When the reaction SiCl3CH3(g) → SiCl2CH3* + Cl* (dissociative adsorption; SiCl2CH3 goes to the C atom and Cl to the Si atom) at an atom of a step's edge and a top atom bonded to it (bare Si and bare C) on otherwise H-passivated 4H-SiC(000-1) surface with bilayer-high steps (in-plane supercell area 2.62 nm²) is calculated with r2SCAN+rVV10, the Si-C bond length of the newly formed bond in the product is 1.87 Å and the Cl-Si bond length of the newly formed bond in the product is 2.12 Å.